Compound; System; Theory; Smallest B-Mo spacing around the B solute [angstrom]; Bader charge of solute B [e]; B solute Voronoi volume [Å3]
B-doped Σ5 (310)[001] symmetric tilt grain boundary of bcc Mo; most stable site, one solute atom per 0.78 nm²; DFT (r2SCAN); 2.25; -1.12; 10.6